Simulation summary

fluorite-type AuGa$_2$ | DFT-r2SCAN | visible light transmittance of a film 10 nm thick: 16 % | absolute reflectance anisotropy between polarizations at 633 nm: 0 points | ⟨ε$_2$^inter⟩ (λ = 800–2500 nm): 29.3 | ⟨σ$_{abs}$⟩/V over the 700–1350 nm band for a small sphere in H₂O: 4.1 μm² per μm³ | ⟨σ$_{abs}$⟩/V over the 400–700 nm band for a small sphere in H₂O: 9.3 μm² per μm³